[TASK] C7H10O5 (P1): calculated electronic band gap = 5.92 eV